compound & symmetry & case & functional & remark & result \\
\hline
palladium monosulfide (PdS) & P6$_3$/mmc & (11-20) surface, film 7.2 angstroms in thickness & LDA & - & density of states within about 0.2 eV of the Fermi level 0.556 states/eV per atom \\
Ti$_3$Ni$_5$ & P4/mmm & - & PBEsol & - & lowest optical phonon at the zone centre (negative if imaginary) 90.80 cm⁻¹ \\
AlInB$_4$SbAs$_5$ & Cm & - & r2SCAN & - & volume 17.9 Å³/atom \\
Mo6C2AsP & Amm2 & - & HSE06 & doubtful: the cell and its end members may not have kept one structure & energy of mixing from Mo3CAs and Mo3CP in the Cmcm structure 10.41 meV/atom \\
Fe6PdPt3Ni4 & P1 & - & PBEsol & - & density of states within about 0.4 eV of the Fermi level 1.036 states/eV per atom; spin polarisation near the Fermi level -38.80 %; largest spin moment on one atom 2.813 μB; energy of mixing from Fe3Pt2Ni2 and Fe3Pd2Ni2 in the C2/m structure -1.699 meV/atom \\
BaGa5 & - & (10-10) film, about 8 Å thick, with Pt for the outermost Ga & PBEsol & - & work function 3.45 eV \\
(100) LaAu$_2$GaSn surface & P4/nmm & film 9.1 angstroms in thickness & optB88-vdW & doubtful: it includes the strain energy of another functional's geometry & surface energy 1.07 J/m2 \\
B11 TiAu & P4/nmm & Re substituting for Au, 1 in 16 & HSE06 & doubtful: the average over energy may be far from the value at the Fermi level itself, and can even change the other way & density of states within about 0.4 eV of the Fermi level 0.399 states/eV per atom \\
RuPt4 & I4/m & neutral H interstitial, 30-atom cell & r²SCAN+SOC & - & density of states within about 0.4 eV of the Fermi level 1.200 states/eV per atom \\
(100) Sr$_2$Pd$_2$Bi$_3$ surface & C2/m & film 5.3 angstroms in thickness & PBEsol & - & surface energy 0.54 J/m2 \\
InGa$_3$Al$_2$As$_2$Sb$_4$ & P1 & - & r2SCAN & - & hole mass (harmonic mean over directions) 0.114 m_e; median energy of the optical transitions 3.652 eV; energy of mixing from Ga2AlAsSb2 and In2AlAsSb2 in the Cm structure -0.740 meV/atom \\
Mo2CSi & P-6m2 & - & r²SCAN+SOC & - & energy of formation -0.10 eV/atom \\
Sc2AgSi2 & P4/mbm & neutral Sc-on-Ag antisite, 30-atom cell & r²SCAN+SOC & - & density of states within about 0.4 eV of the Fermi level 0.457 states/eV per atom \\
(11-20) FeCoNi$_2$ surface & P-3m1 & film 4.9 angstroms in thickness & HSE06 & doubtful: the run may have ended in a false, metastable or unconverged electronic or spin state & work function 4.19 eV \\
(100) Cs$_2$PbBr$_4$ surface & C2/m & film 12.5 angstroms in thickness & LDA & - & electron affinity 2.80 eV \\
Ag$_2$In$_4$AsPTe$_4$ & C222 & - & PBEsol & doubtful: it relaxed to a cell whose proportions differ from the given one's by over 8% & shear modulus (Hill average) 17.35 GPa; Young's modulus (Hill average) 46.59 GPa; highest zone-centre vibration of the computed cell 288.5 cm⁻¹; energy of mixing from AgIn2AsTe2 and AgIn2PTe2 in the I-4m2 structure -0.056 meV/atom; Poisson's ratio (Hill average) 0.343; longitudinal speed of sound in a polycrystal 3.537 km/s \\